1. tetragonal Y2CoIr3Ga4 in P-4m2, #115: DFT (r2SCAN) shear modulus 30.8 GPa, Young's modulus 86.1 GPa, Poisson ratio 0.40, density 10.4 g/cm³, hydrostatic bulk modulus 141 GPa, universal anisotropy index 0.36
2. rhombohedral LaAuAl4Ge2 in R-3m, #166: DFT (r2SCAN) shear modulus 52.1 GPa, Young's modulus 131 GPa, Poisson ratio 0.25, density 5.87 g/cm³, hydrostatic bulk modulus 88.4 GPa, universal anisotropy index 0.31
3. VMoNi2 in P4/mmm: DFT (r2SCAN) shear modulus 99.6 GPa, Young's modulus 262 GPa, Poisson ratio 0.32, density 8.97 g/cm³, hydrostatic bulk modulus 241 GPa, universal anisotropy index 2.6
4. trigonal Fe3Co4Ge2 in P-3m1, #164: DFT (r2SCAN) shear modulus 93.2 GPa, Young's modulus 238 GPa, Poisson ratio 0.28, density 8.72 g/cm³, hydrostatic bulk modulus 179 GPa, universal anisotropy index 0.94
5. monoclinic Sm5Ru2 in C2/c, #15: DFT (r2SCAN) shear modulus 22.3 GPa, Young's modulus 59.3 GPa, Poisson ratio 0.33, density 8.32 g/cm³, hydrostatic bulk modulus 57.9 GPa, universal anisotropy index 0.39
6. tetragonal CsAgO in I4/mmm, #139: r²SCAN+rVV10 shear modulus 9.8 GPa, Young's modulus 26.2 GPa, Poisson ratio 0.34, density 5.42 g/cm³, hydrostatic bulk modulus 26.5 GPa, universal anisotropy index 1.3 [experimental value: CsAgO (KAgO type, I-4): density = 5.1 g/cm³ (directly measured density)]
7. tetragonal Sr2Pd3PtAl4 in P-4m2, #115: DFT (r2SCAN) shear modulus 23.2 GPa, Young's modulus 64.1 GPa, Poisson ratio 0.38, density 6.62 g/cm³, hydrostatic bulk modulus 88.7 GPa, universal anisotropy index 1.4
8. C15 HfCo2 in Fd-3m, #227: DFT (r2SCAN) shear modulus 89.8 GPa, Young's modulus 232 GPa, Poisson ratio 0.29, density 12 g/cm³, hydrostatic bulk modulus 184 GPa, universal anisotropy index 0.16 [experimental value: bulk modulus = 167 GPa]